DFT results

Q: What does r2SCAN meta-GGA give for orthorhombic AuBa$_2$As (Amm2, no. 38)?
A: The ρ is 6.76 g cm⁻³, the formation energy ΔE$_{cp}$ relative to the most competing phases is 84 meV atom⁻¹, the E$_{coh}$ per atom is 3.67 eV/atom and the DOS(E$_F$) is 0.15 per eV per atom.

Task: estimate the rev-vdW-DF2 result for rhombohedral yttrium oxybromide (R$\bar{3}$m, no. 166).
Answer: ρ 4.91 g cm⁻³

Task: estimate the r2SCAN meta-GGA result for hexagonal ZnBaGe (P6$_3$/mmc, no. 194).
Answer: ρ 5.52 g cm⁻³, formation energy ΔE$_{cp}$ relative to the most competing phases -63 meV atom⁻¹, E$_{coh}$ per atom 3.06 eV/atom and DOS(E$_F$) 0.17 per eV per atom

Q: What does r2SCAN meta-GGA give for Na2Cr2O7 (C2/m)?
A: The ρ is 2.71 g cm⁻³, the formation energy ΔE$_{cp}$ relative to the most competing phases is -21 meV atom⁻¹ and the E$_{coh}$ per atom is 4.59 eV/atom.
In experiments on Na2Cr2O7 (P-1), the density is 2.52 g/cm³ (286 K) and the cohesive energy is 4730.6 kJ/mol, or 4.4572 eV per atom (enthalpy of atomisation at 298 K).

Task: estimate the r2SCAN meta-GGA result for tetragonal BiLaRa$_2$O$_6$ (P4/mnc, no. 128).
Answer: ρ 8.43 g cm⁻³, formation energy ΔE$_{cp}$ relative to the most competing phases -96 meV atom⁻¹ and E$_{coh}$ per atom 5.16 eV/atom

Task: estimate the r2SCAN+rVV10 result for elpasolite-type GaNaK$_2$F$_6$.
Answer: ρ 3.48 g cm⁻³, formation energy ΔE$_{cp}$ relative to the most competing phases -49 meV atom⁻¹ and E$_{coh}$ per atom 4.27 eV/atom

Q: What does r2SCAN+U give for monoclinic Ni$_2$Na$_5$F$_{12}$ (C2, no. 5)?
A: The ρ is 3.18 g cm⁻³ and the formation energy ΔE$_{cp}$ relative to the most competing phases is 32 meV atom⁻¹.

Q: What does r2SCAN meta-GGA give for Ni2MnS3 (P63/mcm)?
A: The ρ is 4.96 g cm⁻³ and the E$_{coh}$ per atom is 4.23 eV/atom.

Task: estimate the DFT (PBE) result for orthorhombic barium yttrium oxide (Cmcm, no. 63).
Answer: ρ 5.60 g cm⁻³, formation energy ΔE$_{cp}$ relative to the most competing phases 38 meV atom⁻¹ and E$_{coh}$ per atom 6.50 eV/atom

Task: estimate the r2SCAN meta-GGA result for orthorhombic Be$_3$Ti$_4$Si$_3$ (Amm2, no. 38).
Answer: ρ 3.86 g cm⁻³, formation energy ΔE$_{cp}$ relative to the most competing phases 26 meV atom⁻¹, E$_{coh}$ per atom 5.00 eV/atom and DOS(E$_F$) 0.40 per eV per atom

Q: What does r2SCAN meta-GGA give for tetragonal Th$_2$CuBaS$_5$ (I4/mcm, no. 140)?
A: The ρ is 6.61 g cm⁻³, the formation energy ΔE$_{cp}$ relative to the most competing phases is 129 meV atom⁻¹, the E$_{coh}$ per atom is 5.63 eV/atom and the DOS(E$_F$) is 0.24 per eV per atom.

Q: What does r2SCAN meta-GGA give for Fe4Cu2Be9Si3 (C2)?
A: The ρ is 5.08 g cm⁻³, the formation energy ΔE$_{cp}$ relative to the most competing phases is 121 meV atom⁻¹, the E$_{coh}$ per atom is 4.25 eV/atom and the DOS(E$_F$) is 0.00 per eV per atom.

Task: estimate the r2SCAN meta-GGA result for Gd4Mg2Pd3 (Cmmm).
Answer: ρ 7.44 g cm⁻³, formation energy ΔE$_{cp}$ relative to the most competing phases 34 meV atom⁻¹, E$_{coh}$ per atom 4.13 eV/atom and DOS(E$_F$) 0.70 per eV per atom

Task: estimate the r2SCAN+D4 result for monoclinic SbCl$_2$F$_3$ (Cm, no. 8).
Answer: ρ 3.24 g cm⁻³ and formation energy ΔE$_{cp}$ relative to the most competing phases 17 meV atom⁻¹

Q: What does r2SCAN meta-GGA give for double perovskite UMgSr$_2$O$_6$?
A: The ρ is 6.42 g cm⁻³, the formation energy ΔE$_{cp}$ relative to the most competing phases is 9 meV atom⁻¹ and the E$_{coh}$ per atom is 6.09 eV/atom.

Task: estimate the r2SCAN meta-GGA result for Mg2OsIr3 (P63/mmc) (no spin).
Answer: ρ 14.00 g cm⁻³, E$_{coh}$ per atom 5.71 eV/atom and DOS(E$_F$) 0.83 per eV per atom